DFT results

rhombohedral CsRb$_2$Au$_3$As$_2$ [R-3m, rhombohedral] was studied in r2SCAN, where its mean atomic volume equals 31 A^3/atom.

orthorhombic NbWCN [Amm2, orthorhombic] was studied in r2SCAN, where its mean atomic volume equals 11 A^3/atom.